Relaxed structures from a DFT study of monolayer GaSe-type InS on a polar monolayer of α-In2Se3-type Ga2Se3; 1×1 on 1×1 cells, the polar layer strained to fit

They can include metastable forms, forms that only their symmetry keeps from distorting, and reference structures, such as a clean host or a free molecule. Many lattices were held, and may come from another functional.

A free-standing sheet (2 In and 2 S atoms), relaxed in r2SCAN+rVV10 with the lattice free:
4
Lattice="3.3392 -1.9279 0 3.3392 1.9279 0 0 0 20" pbc="T T F"
S 0 0 7.421
In 2.226 0 8.604
In 2.226 0 11.396
S 0 0 12.579

A free-standing sheet (2 Ga and 3 Se atoms), relaxed in r2SCAN+rVV10:
5
Lattice="3.3392 -1.9279 0 3.3392 1.9279 0 0 0 21" pbc="T T F"
Se 0 0 7.393
Ga 2.226 0 8.49
Se 2.226 0 10.817
Ga 4.452 0 12.402
Se 0 0 13.609

A free-standing sheet (2 In and 2 S atoms), relaxed in rev-vdW-DF2 with the lattice free:
4
Lattice="3.3601 -1.94 0 3.3601 1.94 0 0 0 20" pbc="T T F"
S 0 0 7.399
In 2.24 0 8.598
In 2.24 0 11.402
S 0 0 12.601

A free-standing sheet (2 Ga and 3 Se atoms), relaxed in rev-vdW-DF2:
5
Lattice="3.3601 -1.94 0 3.3601 1.94 0 0 0 21" pbc="T T F"
Se 0 0 7.352
Ga 2.24 0 8.475
Se 2.24 0 10.832
Ga 4.48 0 12.417
Se 0 0 13.649

A free-standing sheet (2 Ga, 2 In, 2 S and 3 Se atoms), loosely relaxed in rev-vdW-DF2:
9
Lattice="3.3601 -1.94 0 3.3601 1.94 0 0 0 29" pbc="T T F"
Se 4.48 0 6.884
Ga 0 0 8.007
Se 0 0 10.364
Ga 2.24 0 11.948
Se 4.48 0 13.185
S 4.48 0 16.922
In 0 0 18.123
In 0 0 20.927
S 4.48 0 22.127

A free-standing sheet (2 Ga, 2 In, 2 S and 3 Se atoms), loosely relaxed in rev-vdW-DF2:
9
Lattice="3.3601 -1.94 0 3.3601 1.94 0 0 0 29" pbc="T T F"
Se 4.48 0 7.239
Ga 0 0 8.362
Se 0 0 10.721
Ga 2.24 0 12.303
Se 4.48 0 13.538
S 2.24 0 16.574
In 4.48 0 17.774
In 4.48 0 20.58
S 2.24 0 21.779

A free-standing sheet (2 Ga, 2 In, 2 S and 3 Se atoms), loosely relaxed in rev-vdW-DF2:
9
Lattice="3.3601 -1.94 0 3.3601 1.94 0 0 0 29" pbc="T T F"
Se 4.48 0 7.248
Ga 0 0 8.37
Se 0 0 10.73
Ga 2.24 0 12.311
Se 4.48 0 13.547
S 2.24 0 16.562
In 0 0 17.763
In 0 0 20.57
S 2.24 0 21.769

A free-standing sheet (2 Ga, 2 In, 2 S and 3 Se atoms), loosely relaxed in rev-vdW-DF2:
9
Lattice="3.3601 -1.94 0 3.3601 1.94 0 0 0 29" pbc="T T F"
Se 4.48 0 7.246
Ga 0 0 8.369
Se 0 0 10.728
Ga 2.24 0 12.313
Se 4.48 0 13.545
S 0 0 16.562
In 4.48 0 17.764
In 4.48 0 20.571
S 0 0 21.77

A free-standing sheet (2 Ga, 2 In, 2 S and 3 Se atoms), loosely relaxed in rev-vdW-DF2:
9
Lattice="3.3601 -1.94 0 3.3601 1.94 0 0 0 29" pbc="T T F"
Se 4.48 0 6.889
Ga 0 0 8.012
Se 0 0 10.369
Ga 2.24 0 11.953
Se 4.48 0 13.19
S 4.48 0 16.916
In 2.24 0 18.117
In 2.24 0 20.921
S 4.48 0 22.12

A free-standing sheet (2 Ga, 2 In, 2 S and 3 Se atoms), relaxed in r2SCAN+rVV10:
9
Lattice="3.3392 -1.9279 0 3.3392 1.9279 0 0 0 29" pbc="T T F"
Se 4.452 0 7.288
Ga 0 0 8.385
Se 0 0 10.713
Ga 2.226 0 12.297
Se 4.452 0 13.504
S 0 0 16.574
In 2.226 0 17.756
In 2.226 0 20.548
S 0 0 21.731

A free-standing sheet (2 Ga, 2 In, 2 S and 3 Se atoms), loosely relaxed in rev-vdW-DF2:
9
Lattice="3.3601 -1.94 0 3.3601 1.94 0 0 0 29" pbc="T T F"
Se 2.24 0 7.23
Ga 0 0 8.462
Se 4.48 0 10.048
Ga 4.48 0 12.405
Se 2.24 0 13.528
S 4.48 0 16.585
In 0 0 17.786
In 0 0 20.591
S 4.48 0 21.79

A free-standing sheet (2 Ga, 2 In, 2 S and 3 Se atoms), loosely relaxed in rev-vdW-DF2:
9
Lattice="3.3601 -1.94 0 3.3601 1.94 0 0 0 29" pbc="T T F"
Se 2.24 0 6.869
Ga 0 0 8.101
Se 4.48 0 9.687
Ga 4.48 0 12.044
Se 2.24 0 13.169
S 2.24 0 16.939
In 4.48 0 18.141
In 4.48 0 20.946
S 2.24 0 22.145

A free-standing sheet (2 Ga, 2 In, 2 S and 3 Se atoms), loosely relaxed in rev-vdW-DF2:
9
Lattice="3.3601 -1.94 0 3.3601 1.94 0 0 0 29" pbc="T T F"
Se 2.24 0 7.234
Ga 0 0 8.466
Se 4.48 0 10.052
Ga 4.48 0 12.409
Se 2.24 0 13.531
S 0 0 16.58
In 2.24 0 17.781
In 2.24 0 20.587
S 0 0 21.786

A free-standing sheet (2 Ga, 2 In, 2 S and 3 Se atoms), loosely relaxed in rev-vdW-DF2:
9
Lattice="3.3601 -1.94 0 3.3601 1.94 0 0 0 29" pbc="T T F"
Se 2.24 0 6.87
Ga 0 0 8.103
Se 4.48 0 9.688
Ga 4.48 0 12.045
Se 2.24 0 13.17
S 2.24 0 16.938
In 0 0 18.14
In 0 0 20.944
S 2.24 0 22.143

A free-standing sheet (2 Ga, 2 In, 2 S and 3 Se atoms), loosely relaxed in rev-vdW-DF2:
9
Lattice="3.3601 -1.94 0 3.3601 1.94 0 0 0 29" pbc="T T F"
Se 2.24 0 7.214
Ga 0 0 8.446
Se 4.48 0 10.031
Ga 4.48 0 12.388
Se 2.24 0 13.511
S 4.48 0 16.606
In 2.24 0 17.806
In 2.24 0 20.612
S 4.48 0 21.811

A free-standing sheet (2 Ga, 2 In, 2 S and 3 Se atoms), relaxed in r2SCAN+rVV10:
9
Lattice="3.3392 -1.9279 0 3.3392 1.9279 0 0 0 29" pbc="T T F"
Se 2.226 0 7.269
Ga 0 0 8.477
Se 4.452 0 10.061
Ga 4.452 0 12.389
Se 2.226 0 13.484
S 0 0 16.598
In 4.452 0 17.78
In 4.452 0 20.572
S 0 0 21.755

A free-standing sheet (2 Ga, 2 In, 2 S and 3 Se atoms), relaxed in rev-vdW-DF2:
9
Lattice="3.3601 -1.94 0 3.3601 1.94 0 0 0 29" pbc="T T F"
Se 4.48 0 7.28
Ga 0 0 8.403
Se 0 0 10.761
Ga 2.24 0 12.345
Se 4.48 0 13.578
S 0 0 16.522
In 2.24 0 17.723
In 2.24 0 20.529
S 0 0 21.728

A free-standing sheet (2 Ga, 2 In, 2 S and 3 Se atoms), relaxed in rev-vdW-DF2:
9
Lattice="3.3601 -1.94 0 3.3601 1.94 0 0 0 29" pbc="T T F"
Se 2.24 0 7.259
Ga 0 0 8.491
Se 4.48 0 10.076
Ga 4.48 0 12.433
Se 2.24 0 13.556
S 0 0 16.549
In 4.48 0 17.75
In 4.48 0 20.556
S 0 0 21.755

A free-standing sheet (2 In and 2 S atoms), relaxed in optB86b-vdW with the lattice free:
4
Lattice="3.3499 -1.9341 0 3.3499 1.9341 0 0 0 20" pbc="T T F"
S 0 0 7.396
In 2.233 0 8.601
In 2.233 0 11.399
S 0 0 12.604

A free-standing sheet (2 Ga and 3 Se atoms), relaxed in optB86b-vdW:
5
Lattice="3.3499 -1.9341 0 3.3499 1.9341 0 0 0 21" pbc="T T F"
Se 0 0 7.352
Ga 2.233 0 8.478
Se 2.233 0 10.831
Ga 4.467 0 12.416
Se 0 0 13.65

A free-standing sheet (2 Ga, 2 In, 2 S and 3 Se atoms), relaxed in optB86b-vdW:
9
Lattice="3.3499 -1.9341 0 3.3499 1.9341 0 0 0 29" pbc="T T F"
Se 4.467 0 7.273
Ga 0 0 8.399
Se 0 0 10.754
Ga 2.233 0 12.338
Se 4.467 0 13.572
S 0 0 16.525
In 2.233 0 17.731
In 2.233 0 20.531
S 0 0 21.736

A free-standing sheet (2 Ga, 2 In, 2 S and 3 Se atoms), relaxed in optB86b-vdW:
9
Lattice="3.3499 -1.9341 0 3.3499 1.9341 0 0 0 29" pbc="T T F"
Se 2.233 0 7.25
Ga 0 0 8.484
Se 4.467 0 10.069
Ga 4.467 0 12.424
Se 2.233 0 13.549
S 0 0 16.553
In 4.467 0 17.759
In 4.467 0 20.559
S 0 0 21.764
